{"formula": "NiCp(NO) adsorbed on Ni-terminated δ-Ni2Si(100) (axes b < a < c) precovered with 15.3 Si per nm²", "case": "1.05 nm² cell", "xc": "rev-vdW-DF2", "remark": "this method missed its lab check on clean surfaces; an adsorbate's ring lies on the surface, and has nearly left its metal; it binds differently on the clean surface", "coverage-induced change in adsorption energy from the clean surface (positive if weaker) [eV]": 0.37}
{"formula": "CH3CH(CH3)OH adsorbed on Rh(111) precovered with 1.3 hfac per nm²", "case": "1.57 nm² cell, hfac: hexafluoroacetylacetonate", "xc": "RPBE//rev-vdW-DF2", "remark": "the same calculation in rev-vdW-DF2 missed its lab check on clean surfaces; the clean surface's cell may differ in width", "coverage-induced change in adsorption energy from the clean surface (positive if weaker) [eV]": -0.22}